- carbon replacing one host atom in the outermost plane of the molybdenum (100) surface, C shifts off the site during geometry optimization: rev-vdW-DF2 (remark: this method missed its lab check on pure metals; metastable, as the impurity lies lower away from the site) energy cost of replacing one molybdenum atom by carbon, relative to gaseous CH4 less 2 H2 and to solid molybdenum 0.86 eV, impurity segregation energy, E(this site) − E(same site type 4.6 Å deep) -2.75 eV
- hydrogen-passivated Si(100)-2×1 surface with one hydrogen atom on each dimer atom, etch step (*Si)2(*SiH)SiF + HF(g) + H2O(g) → (*Si)(*SiH)SiF2 + *SiH + H2O(g) (HF breaking the Si-Si back bond, with H2O as the proton's relay; biaxially strained by -2%), lateral cell size: 1.14 nm²: HSE06-D3(BJ)//r²SCAN+rVV10 (remark: its k-points omit Γ, so the gap may be too wide; the saddle covers only a later part of the step) calculated E_gap (thin slab, incl. surface states, TS) 1.84 eV
- isolated Hf atom on a suspended pristine 1H-NbS2 monolayer, adsorbed state, 48-atom supercell of the sheet: rev-vdW-DF2 E_vac − E_F on the atom's side 5.16 eV
- non-crystalline InGaZnO4 formed by cooling at 270 kelvin per picosecond, O atom (bonded to 3 In at 2.00 to 2.10 Å), quenched sample no. 3, free of defects: DFT-r2SCAN (remark: such values missed their lab check; a learned potential made the glass) NQCC C_Q for ¹⁷O 6.13 MHz, η_Q 0.45
- hydroxylated monoclinic HfO2(-111), with 2.3 terminal OH and 2.3 bridging OH per nm², band of the bend of OH bonded to Hf (one mode per cell) at the reacting site before the step OH* + EtSH → SEt* + H2O, 1.3 nm² cell: DFT-PBEsol (remark: not checked against measurements; rough, from few k-points) integrated IR absorption intensity per cell, summed over both in-plane polarisations 85 km/mol
- alpha-quartz SiO2 [P3221], Cu on Si's site, charge -2, spin 1/2, about C2 symmetry: DFT-HSE06 total spin population on the Cu atoms 0.82 electrons, total spin population on the O atoms 0.17 electrons, total spin population on the Si atoms 0.01 electrons
- Ru substituting for Al at the asymmetric 35.4° grain boundary (1 -4 1)/(-11 -4 5) (Σ27) in CsCl-type RuAl, lowest arrangement found, 1.77 antisite atoms per nm²: r²SCAN + Landauer transport (remark: this method missed its lab check on pure metals' clean boundaries; without spin, though a magnetic state lies lower) RA product 1.87 fΩ m², average probability that an electron coming from the (1 -4 1) grain is reflected 70.8 %, average probability that an electron coming from the (-11 -4 5) grain is reflected 71.9 %, ballistic Landauer conductance per unit area 0.3815 ×10¹⁵ S/m²
- the reaction cyclo[C(CHCH2)CHCHCHCHCH]* → cyclo[C(CHCH)CHCHCHCHCH]* + H* on Ru(0001): optB88-vdW//rev-vdW-DF2 (remark: the same calculation in rev-vdW-DF2 missed its lab check) forward barrier E_a,fwd, referenced to the adsorbed reactant 0.57 eV, E_a,app (from the gas-phase reactant) -2.82 eV
- 4H-SiC, (C_i–As_Si) defect complex, 4H polytype, charge 0, spin 1/2, on the hexagonal site of Si, about Cs symmetry, nucleus: C with 4 Si at 1.85 to 1.91 Å, 2.64 Å from the atom with the most spin, mean of 2 alike: PBEsol on HSE06 geometries isotropic HFCC for ¹³C 24.3 MHz, dipolar ¹³C hyperfine coupling constant T (A∥ = a_iso + 2T) 2.89 MHz, local spin population from Voronoi analysis 0.028 electrons
- bare InP (110) surface, reaction Ga (adatom) + In (top layer) → Ga (top layer) + In (adatom) (incorporation of an adatom), computational cell spanning 1.47 nm^2: rev-vdW-DF2//r²SCAN+rVV10 (remark: not checked against measurements) incorporation energy (negative if favourable) -0.58 eV
- alpha-Al2O3 [R-3c], (C_O–C_O) defect complex, charge +2, C1 symmetry, atom: the other of the defect's two C, with 1 C and 2 Al as neighbours: DFT-r2SCAN largest wavenumber from the one-atom partial Hessian (rest of the lattice frozen) 1333 cm^-1, middle principal Einstein frequency of the atom with the rest of the lattice held fixed 516 cm^-1, Einstein-oscillator wavenumber ν̃_E for one atom vibrating along its axis of smallest force constant in an otherwise rigid lattice 365 cm^-1
- substitutional N at the O site in a-InGaZnO with In:Ga:Zn = 4:1:1, charge -1, as a nitride ion, with N bonded to In at 2.13 Å, In at 2.15 Å, In at 2.18 Å, In at 2.25 Å: DFT-r2SCAN (remark: a learned potential made the glass) highest harmonic wavenumber of the defect with the host atoms frozen 594 cm^-1, Bader charge q_Bader of that N -1.53 e
- gaseous n-C3F7, name: heptafluoropropyl radical: PBE0-D3(BJ)//ωB97X-D3(BJ) (remark: not checked against measurements) IP_vert 10.41 eV, VEA 0.85 eV, vertical electron detachment energy of the anion 2.82 eV
- solution-phase equilibrium C2H6O7P2²⁻ + [Sn(H2O)5]²⁺ ⇌ [Sn(C2H6O7P2)(H2O)2]⁰ + 3 H2O (solvent: water), ligand, in any protonation state: 1-hydroxyethane-1,1-diphosphonate: PBE0-D3(BJ)/SMD//B3LYP-D4 with 12 explicit outer waters (remark: the same calculation in ωB97M-V/SMD missed its lab check; the method's mean absolute error on like measurements is 2.2 log units) base-10 logarithm of the binding constant K at 25 °C 6.1
- the reaction Ir(C2H4)2(Cp)* + H* → Ir(C2H4)2* + CpH* on Ir(211): r²SCAN+rVV10//rev-vdW-DF2 (remark: this method puts whole depositions too far uphill) surface reaction energy ΔE, each adsorbate in its own cell -1.81 eV
- HF/wz-ZnO(10-10) adsorption system (1.5 molecules nm⁻², initially bare surface), in-plane supercell area: 1.34 nm2: RPBE//r²SCAN+rVV10 E_vac(modified) − E_vac(unmodified), each relative to the potential deep in the slab 0.59 eV
- wurtzite-type Al0.67Sc0.33N(0001) capacitor with Co-terminated CoAl(001) electrodes at zero bias, 8 cation layers thick, ordered alloy with zigzag minority-cation chains, CsCl-type CoAl strained to match the film, abrupt interfaces, single domain: spin-polarized r²SCAN+rVV10 on geometries relaxed without spin (remark: the same calculation in r2SCAN+rVV10 missed its lab check; sensitive to spin; includes any change in the interface's bonding) n-type SBH difference between polarization states (away from minus toward the electrode) 0.92 eV
- amorphous indium gallium zinc oxide with an atomic ratio of In:Ga:Zn = 1:1:2, H atom (of a hydroxyl; nearest O at 0.970 and 2.46 Å; its O has Zn at 1.98 Å (which has 4 O), In at 2.19 Å (5 O), In at 2.53 Å (6 O)) at interstitial H (charge +1; as a hydroxyl; nearest metals Zn at 2.3 Å, In at 2.6 Å, In at 2.8 Å, Ga at 2.8 Å and Zn at 3.3 Å): HSE06 on r²SCAN geometries (remark: such values missed their lab check, which had only other elements; a learned potential made the glass) ²H C_Q 0.292 MHz, η_Q 0.03
- amorphous indium gallium zinc oxide with an atomic ratio of In:Ga:Zn = 2:1:1, O atom (of those within 4 Å) whose 1s level changes most at an O vacancy (charge 0): DFT-r2SCAN (remark: such values missed their lab check; a learned potential made the glass; some sites may ionize in a larger cell; some sites include a lasting rearrangement of the glass) ¹⁷O C_Q magnitude (mean of the 4 sites with 2 In and 1 Zn neighbors) 4.48 MHz
- amorphous TiO2 with 4.1 OH per nm², tricarbonyl(trimethylenemethane)ruthenium adsorbed on a full inhibitor layer of (dimethylamino)trimethylsilane (bound by SiMe3(NMe2) + H* → SiC3H9* + C2H7N; 3.4 per nm²), less one molecule per cell,, 1.46 nm² cell: transition-state theory on r²SCAN+rVV10 (remark: not checked against measurements; one patch of a glass that a learned potential made; with estimated vibrations) molecular desorption activation energy from the local Arrhenius slope at 250 °C 0.49 eV, base-10 logarithm of the Arrhenius A factor for non-dissociative desorption in s⁻¹ at 250 °C 17.6, log10 k_des (k_des in s⁻¹) for desorption of the intact molecule at 150 °C 11.7, log10 k_des (k_des in s⁻¹) for desorption of the intact molecule at 250 °C 12.8
- isolated neutral Sr–Cs atom pair, unrestricted formalism, lowest electronic state obtained: scalar-relativistic r²SCAN expectation value of the total spin-squared operator S² at r = 3.75 Å 0.94, expectation value of the total spin-squared operator S² at r = 4 Å 0.80, expectation value of the total spin-squared operator S² at r = 4.4 Å 0.79
- wurtzite GaN with Sr on 12.5% of the cation sites and Ti on 12.5% of the cation sites, stress-free, one quasi-random Ga36Sr6Ti6N48 cell, single domain: r²SCAN+rVV10 (remark: not checked against measurements) C11 260 GPa, C12 128 GPa, C13 103 GPa, C33 277 GPa, C44 68 GPa
- hexagonal La2O3 [P-3m1], O_i, charge +1, spin 1/2, about Ci symmetry, nucleus: O with 1 O at 1.32 Å and 3 La at 2.55 to 2.60 Å, part of the defect and with the most spin, mean of 2 alike: PBEsol on HSE06 geometries (remark: this charge is never the stable one; the sign means little, as η is near 1) quadrupolar coupling constant χ of oxygen-17 12.5 MHz
- NbC [Fm-3m], vacancy-assisted Ru migration, substituting for C, as a complex with a vacant C site: PBEsol on r²SCAN geometries (remark: not checked against measurements; the ideal crystal is unstable in this method; activation energies built on it missed their lab check) 3D migration barrier 2.41 eV, highest transition-state energy among the impurity hops, referenced to the ground-state impurity–vacancy complex 1.24 eV